PBEsol on HSE06 geometries predicts that Zn on the Ga site adjacent to Li on the Zn site in GaInO4Zn (P2/m) (Ga and Zn ordered in rows, charge +1, spin 3/2, about C1 symmetry, nucleus: Zn with 5 O at 1.94 to 2.20 Å, part of the defect, 5.18 Å from the atom with the most spin) (remark: the isotropic part lacks core polarization) has an isotropic hyperfine coupling constant of ⁶⁷Zn of -9.56 MHz and a ⁶⁷Zn anisotropic hyperfine constant b (A∥ = a + 2b) of 1.95 MHz.

DD-PBE0 on HSE06 geometries gives Ag on Zn's site next to S on O's site in wurtzite ZnO (P63mc) (charge 0, spin 1/2, about C3v symmetry, nucleus: Zn with 4 O at 1.97 to 2.02 Å, 4.69 Å from the atom with the most spin) (remark: the isotropic part lacks core polarization) an isotropic hyperfine coupling constant of ⁶⁷Zn of 2.77 MHz and a ⁶⁷Zn anisotropic hyperfine constant b (A∥ = a + 2b) of 0.50 MHz.